First-principles data

Calculations on Pd9Ge2Te6 (space group Cm) with r2SCAN meta-GGA yield a volume of 21.7 Å³ per atom.
Calculations on Ni₂Cd₃Si (space group No. 227) with r2SCAN meta-GGA yield a volume of 15.1 Å³ per atom.
With r2SCAN+rVV10, we obtain for Cs₂Na₃Sc₁₅In₁₂Te₃₂ (space group No. 166) a volume of 30.7 Å³ per atom.
With r2SCAN meta-GGA, we obtain for La2ZrV2N6 (space group I4/mmm) a volume of 12.6 Å³ per atom.